Calculated properties

aminated monoclinic HfO2(001), with 3.8 bridging NH2 and 3.8 bridging OH per nm², surface Hf atom (bonded to 5 O and N, and to O of the adsorbate; 1.2 Å below the adsorbate-free surface's top heavy atom) beside intact adsorbed MeOH, coverage 0.95 per nm² by r²SCAN ΔSCF on r²SCAN+rVV10 geometries (remark: its lab check passed, but had no case like this; the surface is metastable, as it has a lower form; less sure for a transition metal in a compound) => Hf 4f7/2 core-level shift with respect to the substrate line -0.14 eV, Hf 4f7/2 initial-state shift vs. the substrate line -0.31 eV, Hf 4f7/2 final-state shift vs. the substrate line 0.17 eV